Calculated properties

Within DFT (r2SCAN), the (0001) surface of Pb3BiTe5 (space group P3m1) is found to have a surface energy γ of 0.07 J/m^2.
Within DFT (r2SCAN), CuNb₂PS₂ (space group P6₃mc, No. 186) is found to have an average volume per atom of 16.2 Å³/atom.
Within PBE, the osmium (0001) facet at a temperature of 400 °C, a pressure of 10000 Pa and a strain of +2% (remark: counted from water less hydrogen) is found to have an O adsorbate energy of -0.21 eV.
Within r2SCAN, with faces that a learned potential relaxed and DFT didn't, tetragonal barium tin tetrafluoride is found to have a 5 nm particle formation energy from slabs optimized with a machine learning potential rather than DFT of -3.300 eV/atom.